Task: estimate the r2SCAN+rVV10 result for a (105) slab of Y5As4Te (Immm, No. 71).
Answer: surface energy σ 0.84 J m-2

Q: What does DFT (r2SCAN) give for a (11-2) slab of Ca3Ba2Si2N6 (C2/c, No. 15)?
A: The surface energy σ is 1.02 J m-2.

Q: What does r2SCAN+U give for V3Au2AgO12 (C2/c, No. 15)?
A: The ΔHf is -1.38 eV per atom.

Q: What does DFT (r2SCAN) give for Sr4LaThW4N12 (Cmmm)?
A: The total magnetic moment per atom is 0.00 μB per atom.

Q: What does DFT (r2SCAN) give for a (131) slab of AlHfSi (Cmcm, No. 63)?
A: The surface energy σ is 1.63 J m-2.

Q: What does r2SCAN+rVV10 give for SnHg7P4Br6 (P213, No. 198)?
A: The total magnetic moment per atom is 0.00 μB per atom.

Task: estimate the r2SCAN+U result for Cu2Ti5O11 (P1).
Answer: rigidity modulus 36 GPa and Young's modulus (Y) 94 GPa

Task: estimate the DFT (r2SCAN) result for Gd12Mg3Al10Si6O48 (P1).
Answer: ΔHf -3.43 eV per atom

Q: What does DFT (r2SCAN) give for Ba(O2)4 (I4/m)?
A: The atomic volume is 16.6 Å³ per atom.

Q: What does DFT (r2SCAN) give for the (0001) surface of Lu2Co3Ga (P63/mmc)?
A: The surface energy σ is 1.64 J m-2.

Q: What does hybrid DFT (HSE06) give for YB3C3 (Pm-3n)?
A: The total magnetic moment per atom is 0.00 μB per atom.

Task: estimate the r2SCAN+rVV10 result for HgCaTe2 (C2/m, No. 12).
Answer: total magnetic moment per atom 0.00 μB per atom

Task: estimate the DFT (r2SCAN) result for ZnPd2HfMg (C2/m, No. 12).
Answer: ΔHf -0.60 eV per atom

Task: estimate the DFT (r2SCAN) result for Ta2Ca4O9 (P-3c1, No. 165).
Answer: bulk modulus 128 GPa

Task: estimate the DFT-PBEsol result for LaErPt4 (F-43m) (face: (1 0 0)).
Answer: weighted surface energy γ̄ (Wulff shape) 1.62 J m-2, flatness of the crystal's equilibrium form 1, elongation of the Wulff shape 1, ECS sphericity 0.98, 5 nm particle formation energy -0.852 eV per atom and {100} Wulff area fraction 19 %

Q: What does the study of adsorption in HSE06+D4 (starting from r2SCAN's structures) give for a (110) slab of tin monophosphide (I4mm, No. 107)?
A: The HSE06-D4 adsorption energy of CO is -0.14 eV.

Q: What does DFT (r2SCAN) give for Rb2GeBr4 (P21/m)?
A: The rigidity modulus is 6 GPa and the Young's modulus (Y) is 14 GPa.

Task: estimate the hybrid DFT (HSE06) result for inverse trirutile WCr2O6.
Answer: calculated smallest direct band-gap energy Eg,dir 3.08 eV

Q: What does DFT (r2SCAN) give for Y2Cs3I9 (R-3c, No. 167)?
A: The bulk modulus is 10 GPa.

Task: estimate the r2SCAN+rVV10 result for CdLaAsTe (P-3m1, No. 164).
Answer: total magnetic moment per atom 0.00 μB per atom

Q: What does DFT (r2SCAN) give for ZrHf2CN2 (P4/nmm, No. 129)?
A: The bulk modulus is 263 GPa.

Task: estimate the DFT (r2SCAN) result for Sr2Si5N8 (Pmn21, No. 31).
Answer: atomic volume 12.1 Å³ per atom

Task: estimate the the study of doping limits (r2SCAN, against HSE06's band edges) result for Tl4S3 (Pnma, No. 62).
Answer: Fermi-level limit for hole doping, measured upward from the top of the valence band 0.04 eV

Q: What does DFT (r2SCAN) give for ScTiNi2Pt4 (I4/mmm)?
A: The ΔHf is -0.89 eV per atom.